Compound	Symmetry	Theory	Remark	Bulk modulus [GPa]
Ga5AlN5P	Cm	DFT (PBEsol)	-	160
Ag2FeSnSe4	Pmn21, #31	PET-OMat-S (machine-learned potential)	not the ground state	45
Rb2TlP	Amm2, #38	r2SCAN meta-GGA	-	17
ZrTi2Fe3	P4/mmm, #123	r2SCAN meta-GGA	-	188
NaLi2TeF	P4/mmm, #123	DFT (PBEsol)	-	38
PtPd8As2	C2/m, #12	DFT (PBEsol)	-	183
La2ZnSi	P21/m, #11	MACE-MPA-0 (machine-learned potential)	-	44
CoPd3Zr2Si4	C222, #21	DFT (PBEsol)	-	178